Calculated properties

| crystal | system | method | remark | result |
|---|---|---|---|---|
| H-passivated 4H-SiC(000-1), one H on each outermost C, after 1.0 HCl per nm² have been taken up | 0.98 nm² cell | r²SCAN+rVV10 | a rebuilt layer, which a real surface needn't reach; on the hexagonally stacked one of this polytype's two terraces; this method missed its lab check on level shifts | highest occupied level of the slab's upper half (relative to vacuum) -4.84 eV; lowest unoccupied level of the slab's upper half (relative to vacuum) -1.92 eV |
| intermediate of the gas-phase ligand exchange W((CH3)3CN)2(N(CH3)2)2 + BH3 → WH((CH3)3CN)2(N(CH3)2) + BH2N(CH3)2 | singlet, with both the old and the new bonds | ωB97X-D3(BJ) | - | B-N distance (bond that the reaction forms) 1.57 Å; B-N Mayer bond order (bond that the reaction forms) 0.74 |
| gaseous P(OMe)3 | name: trimethoxyphosphine | G0W0@ωB97X-D3(BJ)//ωB97X-D3(BJ) | - | binding energy of occupied level 1 (counted from the highest, with levels of like energy grouped) 9.4 eV; binding energy of occupied level 2 (counted from the highest, with levels of like energy grouped) 11.0 eV; binding energy of occupied level 3 (counted from the highest, with levels of like energy grouped) 11.3 eV; binding energy of occupied level 4 (counted from the highest, with levels of like energy grouped) 11.7 eV; binding energy of occupied level 5 (counted from the highest, with levels of like energy grouped) 12.2 eV; binding energy of occupied level 6 (counted from the highest, with levels of like energy grouped) 12.7 eV |
| gas-phase NiCl2 + HN(CH3)2 ⟶ Ni(N(CH3)2)Cl + HCl | - | CCSD(T)//ωB97X-D3(BJ) | the same calculation in ωB97M-V missed its lab check on transition metals' reaction enthalpies; a large T1 diagnostic | reaction enthalpy at 298 K 53.0 kJ/mol |